[DFT-HSE06] ordered Hf0.5Zr0.5O2 [No. 7], Sc_Hf–Y_Zr pair, polar orthorhombic phase, Hf and Zr in alternate (001) planes, charge -1, spin 1/2, about C1 symmetry, nucleus: O with 1 Hf at 2.04 Å, 1 Sc at 2.16 Å and 1 Zr at 2.16 Å, 2.73 Å from the atom with the most spin (remark: this charge is never the stable one): principal component of A(¹⁷O) with the smallest absolute value = -0.14 MHz, intermediate-magnitude principal value of the ¹⁷O hyperfine tensor = -0.40 MHz, principal component of A(¹⁷O) with the largest absolute value = -22.4 MHz, core spin-polarisation contribution to A_iso(¹⁷O) = 6.12 MHz